{"compound": "Pt₄Rh₄Ru", "space_group": "I4/mmm", "system": "(100) facet, 16.3 Å slab", "method": "PET-OMat-S (machine-learned potential)", "E_surf [J m-2]": 2.18}
{"compound": "hexagonal ZrO", "space_group": "P6̄2m", "system": "Co on the Zr site (3-fold site), on 1 of 18 sublattice sites", "method": "DFT (PBEsol)", "substitution energy [eV]": 4.46}
{"compound": "MAX-phase GaMo₂C", "system": "S on the C site, on 1 of 8 sublattice sites", "method": "r²SCAN+D3(BJ)-ATM", "DOS within ~0.4 eV of E_F [states/eV per atom]": 0.526}
{"compound": "MgSrBa₂O", "space_group": "P4/mmm", "system": "Y on the Ba site, on 1 of 12 sublattice sites", "method": "DFT (PBEsol)", "DOS within ~0.4 eV of E_F [states/eV per atom]": 0.783}